Simulation summary

* In3AlP2As2 (Pm): DFT-PBEsol average Al-site bond length (4 nearest neighbors) 2.454 angstrom
* ordered AlP0.25As0.25Sb0.5 (Cm): DFT-PBEsol average Al-site bond length (4 nearest neighbors) 2.544 angstrom
* Al5BP6 (Cm): DFT-PBEsol average Al-site bond length (4 nearest neighbors) 2.363 angstrom
* LuAlO3 (C2/m): DFT-PBE average Al-site bond length (4 nearest neighbors) 1.894 angstrom